DFT results

Within HSE06, a complex of substitutional Fe on the Ga site and substitutional Sn on the Ga site in wurtzite GaN in No. 186 (charge 0, spin 2, about Cs symmetry, nucleus: Ga with 4 N at 1.92 to 1.96 Å, 3.08 Å from the atom with the most spin, mean of 2 alike) (remark: the isotropic part lacks core polarization) is found to have a principal value of A(⁶⁹Ga) closest to zero of 6.13 MHz, a ⁶⁹Ga principal hyperfine coupling constant (second largest in magnitude) of 6.95 MHz and a largest-magnitude principal value of the ⁶⁹Ga hyperfine tensor of 8.62 MHz.
A complex of substitutional Mg on the Ga site and the H interstitial in zincblende GaP (charge -1, spin 1/2, about Cs symmetry, nucleus: Ga with 4 P at 2.32 to 2.37 Å, 7.76 Å from the atom with the most spin) was studied in HSE06 (remark: this charge is never the stable one; the isotropic part lacks core polarization), where its principal value of A(⁶⁹Ga) closest to zero equals 124 MHz, its ⁶⁹Ga principal hyperfine coupling constant (second largest in magnitude) equals 124 MHz and its largest-magnitude principal value of the ⁶⁹Ga hyperfine tensor equals 136 MHz.